DFT results

| crystal | space group | method | result |
|---|---|---|---|
| CaHgSe$_3$Sn | P$\bar{6}$ | DFT-PBE | softest optical mode frequency at q = 0 (negative if unstable) 25.31 cm-1 |
| GeSe$_2$ | P$\bar{3}$m1 | PBE+D3(BJ) | atomic volume 22 Å3/atom |